Computed values

RhPt$_{6}$Ge (Fm$\bar{3}$m) by DFT-r2SCAN -> shear modulus G 66 GPa, Young's modulus E 181 GPa
SrMg$_{2}$N$_{2}$ (P$\bar{3}$m1), (0001) face by RPBE -> adsorption energy of atomic hydrogen at the GGA-RPBE level -0.07 eV
ScTi$_{6}$Ru$_{7}$ (R$\bar{3}$), (8$\bar{3}$$\bar{5}$2) face by DFT-r2SCAN -> work function φ 3.7 eV
Ra$_{2}$Ni$_{9}$B$_{6}$ (R$\bar{3}$c) by DFT-r2SCAN -> crystallographic density D$_{x}$ 8.23 g/cm3, ΔE vs. competing phases 18 meV atom⁻¹, E$_{coh}$ per atom 5.08 eV atom⁻¹, N(E$_{F}$) 0.36 per eV per atom
Ta$_{3}$Au$_{2}$C$_{2}$ (R$\bar{3}$m), (0001) face by DFT-r2SCAN -> surface energy σ 1.1 J/m2
BiIn$_{2}$O$_{3}$F$_{3}$ (P2/c) by G0W0 with spin-orbit coupling -> calculated E$_{gap}$ 4.1 eV
Ag$_{20}$Ge$_{10}$OS$_{20}$ (P$\bar{1}$), (010) face by DFT-r2SCAN (remark: may be polar) -> surface energy σ 0.5 J/m2
AcBi$_{12}$Sc$_{11}$O$_{36}$ (P1) by DFT-r2SCAN -> K$_{0}$ 87 GPa
Ba$_{6}$Ga$_{2}$TeO$_{12}$ (Fmmm) by r²SCAN+rVV10 -> magnetization M 0.0 μB per atom
Li3SbAs2O9 (P-3), (0001) surface by r²SCAN+rVV10 -> IE (semilocal DFT) 6.89 eV, E$_{vac}$ − E$_{CBM}$ (semilocal DFT) 2.90 eV
Pb$_{5}$HfSi$_{4}$O$_{15}$ (P1), (001) face by DFT-r2SCAN (remark: perhaps lowered by a distortion) -> surface energy σ 1.0 J/m2
Cs6Cu12ScTi2Mo2ReTe8Se12S4 (Pm) by DFT-r2SCAN -> calculated E$_{gap}$ 0.1 eV